the gas-phase oxidative addition of HBr to Co(CO)₂(NO) to form CoHBr(CO)₂(NO) was studied in PW6B95-D3(BJ)//ωB97X-D3(BJ) (remark: the same calculation in ωB97M-V missed its lab check on activation energies; spin-contaminated), where its activation enthalpy at 298 K (from separated reactants, singlet path) equals -9.6 kJ/mol. the gas-phase protolysis Pt(MeCp)(CH3)F2 + HF → Pt(MeCp)F3 + CH4 was studied in PBE0-D3(BJ)//ωB97X-D3(BJ) (remark: the same calculation in ωB97M-V missed its lab check on activation energies), where its activation enthalpy at 298 K (from separated reactants, singlet path) equals 148.4 kJ/mol. Within PBE0-D3(BJ)//ωB97X-D3(BJ), the gas-phase oxidative addition of NH₃ to RhH(PF₃)₃ to form RhH₂(NH₂)(PF₃)₃ (remark: the same calculation in ωB97M-V missed its lab check on activation energies; the saddle lies below the product) is found to have an activation enthalpy at 298 K (from separated reactants, singlet path) of 121.3 kJ/mol. Within PBE0-D3(BJ)//ωB97X-D3(BJ), the reaction of HfCl₃F with HF to form HfCl₂F₂ and HCl in the gas phase (remark: the same calculation in ωB97M-V missed its lab check on activation energies) is found to have an activation enthalpy at 298 K (from separated reactants, singlet path) of -8.8 kJ/mol.